In experiments on undoped Mg2SiO4 (forsterite, Pnma), the band gap is 8.8 eV (298 K, approximate value). BLYP gives In on the Si site in Mg₂SiO₄ (Fd3̄m, No. 227) (1 in every 4 substituted) a calculated width of the largest electronic gap close to EF of 3.884 eV and a calculated HOMO-LUMO gap of 0.000 eV.